r2SCAN+rVV10 run on AgCuInGaS4 in I-4, (102) surface finished: surface energy = 0.68 J/m²
r2SCAN meta-GGA run on SrPbGaTaO6(11-20) surface in R3 finished: surface energy = 1.16 J/m²
r2SCAN meta-GGA run on ordered MgW0.5Mo0.5N2(111) surface in Pm finished: surface energy = 1.28 J/m²
r2SCAN meta-GGA run on YZr2TaSnC3(10-12) surface in P63mc finished: surface energy = 1.90 J/m²
r2SCAN meta-GGA run on Hf2OsC(10-14) surface in R-3m finished: surface energy = 1.70 J/m²
r2SCAN+rVV10 run on ordered Ba0.2Sr0.8Te(112) surface in I4/mmm finished: surface energy = 0.49 J/m²
r2SCAN meta-GGA run on LiMoO2(20-1) surface in P-1 finished: surface energy = 1.65 J/m²
r2SCAN meta-GGA run on Ba2TiSnO6(100) surface in Fm-3m finished: surface energy = 1.16 J/m²
r2SCAN+rVV10 run on Li4Hg29Mn2Se32(001) surface in Cm finished: surface energy = 0.29 J/m²
r2SCAN+rVV10 run on GeMo2Te4Cl2 in P-3m1, (0001) surface finished: surface energy = 0.16 J/m²
r2SCAN meta-GGA run on HfZr2P in P42/n, (110) surface finished: surface energy = 1.92 J/m²
r2SCAN meta-GGA run on W5Ge3 in I4/mcm, (112) surface finished: surface energy = 1.59 J/m²
r2SCAN+rVV10 run on Cd3SnTe5 in P1, (011) surface finished: surface energy = 0.37 J/m²
r2SCAN meta-GGA run on BeAl2SiO6(10-1) surface in P21/c finished: surface energy = 1.46 J/m²
r2SCAN meta-GGA run on CeZrC2(10-14) surface in R-3m finished: surface energy = 1.11 J/m²
r2SCAN meta-GGA run on TiWC2 in P63/mmc, (20-23) surface finished: surface energy = 2.93 J/m²
r2SCAN+U+rVV10 run on TiVO4(OH) in Cc, (110) face finished: surface energy = 0.66 J/m²
r2SCAN meta-GGA run on HfNi6Si4 in P-6m2, (10-11) surface, no spin finished: surface energy = 2.07 J/m²
r2SCAN+rVV10 run on ordered Ga0.5Al0.5Sb(01-18) surface in R3m finished: surface energy = 0.73 J/m²
r2SCAN meta-GGA run on Si4O5(PO4)2 in P1, (010) surface finished: surface energy = 0.43 J/m²
r2SCAN meta-GGA run on Pa3O in Immm, (011) surface finished: surface energy = 1.56 J/m²
r2SCAN+rVV10 run on (COS)(CO2)7(12-32) surface in R3 finished: surface energy = 0.11 J/m²
r2SCAN meta-GGA run on K3Sr2Ca2Bi3F20(001) surface in Amm2 finished: surface energy = 0.31 J/m²
r2SCAN meta-GGA run on RbCuAu4(11-20) surface in P-6m2 finished: surface energy = 0.73 J/m²
r2SCAN meta-GGA run on Ca2As2O7 (calcium pyroarsenate) in P-1, (110) face finished: surface energy = 0.62 J/m²
r2SCAN meta-GGA run on YHfRe4(10-12) surface in P63mc finished: surface energy = 2.74 J/m²
r2SCAN meta-GGA run on ScRhTe in P63mc, (11-23) surface finished: surface energy = 0.81 J/m²
r2SCAN meta-GGA run on InBO3 (indium borate) in P6322, (10-10) face finished: surface energy = 1.25 J/m²
r2SCAN meta-GGA run on Ti2Os4AlSb in P4/mmm, (113) surface finished: surface energy = 2.67 J/m²
r2SCAN meta-GGA run on CaNi2Rh3(11-21) surface in P6/mmm, without spin polarization finished: surface energy = 1.87 J/m²
r2SCAN meta-GGA run on ordered AgTa0.5Nb0.5O3(10-1) surface in C2/m finished: surface energy = 0.70 J/m²
r2SCAN meta-GGA run on zinc-blende GeSi in F-43m, (211) surface (remark: may be polar) finished: surface energy = 1.40 J/m²